Computed values

- polar orthorhombic (Pca21) ZrO2 with Ce on 6.25% of the cation sites, stress-free, one quasi-random Zr30Ce2O64 cell, uniform polarization reversal with oxygen crossing the cation planes, through Pbcm: r²SCAN+rVV10 (remark: not checked against measurements) polarization switching barrier 129.2 meV per formula unit, ΔE(reversed − initial), same dopant site occupancy -0.1 meV per formula unit, P_sp (half the switching charge along c) 68.2 μC cm⁻²
- wurtzite GaN with Gd on 8.33% of the cation sites, stress-free, one quasi-random Ga44Gd4N48 cell, uniform polarization reversal through the layered hexagonal structure: HSE06 on r²SCAN+rVV10 geometries (remark: not checked against measurements) polarization switching barrier 424.7 meV per formula unit
- polar orthorhombic (Pca21) ZrO2 with Sr on 3.12% of the cation sites and compensating vacancies on 1.56% of the O sites, (111) film at 0% biaxial strain, one quasi-random Zr31SrO63 cell, uniform polarization reversal through the tetragonal structure: r²SCAN+rVV10 (remark: not checked against measurements) polarization switching barrier 39.7 meV per formula unit, ΔE(reversed − initial), same dopant site occupancy 26.3 meV per formula unit, P_sp (half the switching charge along c) 48.3 μC cm⁻², OOP spontaneous polarization 28.1 μC cm⁻²
- Pca2₁ HfO2, (111)-oriented film at -2% biaxial strain, lowest unconstrained polarization-switching path found for 32 formula units: HSE06 on r²SCAN+rVV10 geometries (remark: not checked against measurements) polarization switching barrier 28.5 meV per formula unit
- wz-GaN with a cation-site Sc concentration of 8.33%, zero stress, single Ga44Sc4N48 SQS, homogeneous polarization switching via the nonpolar h-BN-like phase: r²SCAN+rVV10 (remark: not checked against measurements) polarization switching barrier 410.6 meV per formula unit, ΔE(reversed − initial), same dopant site occupancy 0.0 meV per formula unit
- polar orthorhombic (Pca21) HfO2 with Y on 6.25% of the cation sites, Sc on 6.25% of the cation sites and compensating vacancies on 3.12% of the O sites, stress-free, one quasi-random Hf28Y2Sc2O62 cell, uniform polarization reversal with the polar and spacer layers swapping roles: DFT-LDA (remark: not checked against measurements) polarization switching barrier 39.2 meV per formula unit, ΔE(reversed − initial), same dopant site occupancy 19.4 meV per formula unit, P_sp (half the switching charge along c) 46.8 μC cm⁻²
- polar orthorhombic (Pca21) ZrO2 with Gd on 6.25% of the cation sites and Ta on 6.25% of the cation sites, stress-free, one quasi-random Zr28Gd2Ta2O64 cell, uniform polarization reversal with the polar and spacer layers swapping roles: DFT-LDA (remark: not checked against measurements) polarization switching barrier 32.4 meV per formula unit, ΔE(reversed − initial), same dopant site occupancy -2.0 meV per formula unit, P_sp (half the switching charge along c) 55.9 μC cm⁻²
- Pca2₁ HfO2 with 12.5% Lu on cation sites, compensated by vacancies on 3.12% of O sites, mechanically free, single SQS configuration Hf28Lu4O62, uniform polarization flip, spacer layers turn polar and polar layers turn into spacers: r²SCAN (remark: not checked against measurements) polarization switching barrier 50.9 meV per formula unit, ΔE(reversed − initial), same dopant site occupancy 34.9 meV per formula unit, P_sp (half the switching charge along c) 43.2 μC cm⁻²
- silicon-doped HfO2 in the polar Pca2_1 phase, Si on 6.25% of cation sites, (001)-oriented film at 0% epitaxial strain, biaxial, one Hf30Si2O64 special quasirandom structure, uniform switching in which polar layers become spacers and vice versa: r²SCAN+rVV10 (remark: not checked against measurements) polarization switching barrier 25.0 meV per formula unit, ΔE(reversed − initial), same dopant site occupancy 0.0 meV per formula unit, P_sp (half the switching charge along c) 39.7 μC cm⁻²
- wurtzite Al0.67Sc0.33N with Ga on 8.33% of the cation sites, (0001) film at -3% biaxial strain, one quasi-random Al28Sc16Ga4N48 cell, uniform polarization reversal through the layered hexagonal structure: r²SCAN+rVV10 (remark: not checked against measurements) polarization switching barrier 479.5 meV per formula unit, ΔE(reversed − initial), same dopant site occupancy 1.4 meV per formula unit
- polar orthorhombic (Pca21) ZrO2 with Al on 12.5% of the cation sites and F on 6.25% of the anion sites, stress-free, one quasi-random Zr28Al4O60F4 cell, uniform polarization reversal through the tetragonal structure: GGA-PBEsol (remark: not checked against measurements; the polar phase is strongly distorted; a more distorted form of the stress-free polar phase is lower) polarization switching barrier 34.6 meV per formula unit, ΔE(reversed − initial), same dopant site occupancy 27.7 meV per formula unit, P_sp (half the switching charge along c) 29.6 μC cm⁻²
- germanium-doped Hf0.5Zr0.5O2 in the polar Pca2_1 phase, Ge on 6.25% of cation sites, (111) film, -1% biaxial strain, Hf15Zr15Ge2O64 SQS cell, homogeneous polarization switching via Pbcm with O crossing the cation planes: DFT-LDA (remark: not checked against measurements) polarization switching barrier 140.6 meV per formula unit, ΔE(reversed − initial), same dopant site occupancy -4.2 meV per formula unit, P_sp (half the switching charge along c) 74.1 μC cm⁻²
- polar orthorhombic (Pca21) Hf0.5Zr0.5O2 with Sc on 6.25% of the cation sites and compensating vacancies on 1.56% of the O sites, (001) film at -2% biaxial strain, one quasi-random Hf15Zr15Sc2O63 cell, uniform polarization reversal with oxygen crossing the cation planes, through Pbcm: DFT-LDA (remark: not checked against measurements) polarization switching barrier 130.2 meV per formula unit, ΔE(reversed − initial), same dopant site occupancy 2.2 meV per formula unit, P_sp (half the switching charge along c) 66.7 μC cm⁻²
- wurtzite AlN with B on 8.33% of the cation sites, with the dopants filling adjacent basal planes in turn, stress-free, Al44B4N48 cell, lowest unconstrained path found for polarization reversal in 48 formula units: r²SCAN (remark: not checked against measurements) polarization switching barrier 82.7 meV per formula unit
- Pca2₁ HfO2 with 3.12% Mg on cation sites, compensated by vacancies on 1.56% of O sites, (001) film, -2% biaxial strain, Hf31MgO63 SQS cell, homogeneous polarization switching via Pbcm with O crossing the cation planes: r²SCAN (remark: not checked against measurements) polarization switching barrier 151.5 meV per formula unit, ΔE(reversed − initial), same dopant site occupancy -0.1 meV per formula unit, P_sp (half the switching charge along c) 66.5 μC cm⁻²
- Hf0.5Zr0.5O2 in the polar orthorhombic Pca2_1 structure with Y replacing 3.12% and Ga replacing 3.12% of the cations, charge-balanced by vacancies on 1.56% of the O sites, zero stress, single Hf15Zr15YGaO63 SQS, homogeneous polarization switching via Pbcm, O ions crossing the cation planes: DFT-LDA (remark: not checked against measurements) polarization switching barrier 133.6 meV per formula unit, ΔE(reversed − initial), same dopant site occupancy 4.6 meV per formula unit, P_sp (half the switching charge along c) 67.6 μC cm⁻²
- GaN (wurtzite), Zn content 12.5% and Si content 12.5% of cation sites, stress-free, one Ga36Zn6Si6N48 SQS, most favourable unconstrained ferroelectric reversal path identified in a cell of 48 f.u.: r²SCAN+rVV10 (remark: not checked against measurements) polarization switching barrier 103.4 meV per formula unit
- polar orthorhombic (Pca21) ZrO2 with Sc on 6.25% of the cation sites and compensating vacancies on 1.56% of the O sites, (001) film at -2% biaxial strain, one quasi-random Zr30Sc2O63 cell, lowest unconstrained path found for polarization reversal in 32 formula units: r²SCAN (remark: not checked against measurements; the path passes a structure below both polar states) polarization switching barrier 25.8 meV per formula unit
- titanium-doped HfO2 in the polar Pca2_1 phase, Ti on 3.12% of cation sites, mechanically free, single SQS configuration Hf31TiO64, uniform polarization flip, spacer layers turn polar and polar layers turn into spacers: r²SCAN+rVV10 (remark: not checked against measurements) polarization switching barrier 82.0 meV per formula unit, ΔE(reversed − initial), same dopant site occupancy 0.0 meV per formula unit, P_sp (half the switching charge along c) 54.1 μC cm⁻²
- wz-Al0.83Sc0.17N with a cation-site Lu concentration of 4.17%, zero stress, single Al38Sc8Lu2N48 SQS, homogeneous polarization switching via the nonpolar h-BN-like phase: r²SCAN+rVV10 (remark: not checked against measurements) polarization switching barrier 151.6 meV per formula unit, ΔE(reversed − initial), same dopant site occupancy 1.0 meV per formula unit, P_sp (half the switching charge along c) 120.9 μC cm⁻²
- wz-AlN with a cation-site Gd concentration of 8.33%, uniform switching path through layered-hexagonal, (0001) film, ε_biax = +2%, one quasirandom Al44Gd4N48 cell: r²SCAN+rVV10 (remark: not checked against measurements) polarization switching barrier 288.0 meV per formula unit, ΔE(reversed − initial), same dopant site occupancy 0.7 meV per formula unit
- Hf0.5Zr0.5O2 in the polar orthorhombic Pca2_1 structure with La replacing 3.12% and Y replacing 3.12% of the cations, charge-balanced by vacancies on 1.56% of the O sites, fully relaxed, one Hf15Zr15LaYO63 SQS, uniform switching through the tetragonal P4_2/nmc structure: GGA-PBEsol (remark: not checked against measurements) polarization switching barrier 51.1 meV per formula unit, ΔE(reversed − initial), same dopant site occupancy 26.7 meV per formula unit, P_sp (half the switching charge along c) 48.5 μC cm⁻²
- polar orthorhombic (Pca21) HfO2 with Co on 3.12% of the cation sites and compensating vacancies on 1.56% of the O sites, stress-free, one quasi-random Hf31CoO63 cell, lowest unconstrained path found for polarization reversal in 32 formula units: GGA-PBEsol (remark: not checked against measurements) polarization switching barrier 56.2 meV per formula unit
- Pca2₁ ZrO2 with Ge on 12.5% of cation sites, the dopants filling neighbouring cation planes one after another along a, crossing pathway (O through the cation planes, via Pbcm), uniform ferroelectric switching in a Zr28Ge4O64 supercell at zero stress: GGA-PBEsol (remark: not checked against measurements) polarization switching barrier 161.6 meV per formula unit, ΔE(reversed − initial), same dopant site occupancy 1.9 meV per formula unit, P_sp (half the switching charge along c) 83.5 μC cm⁻²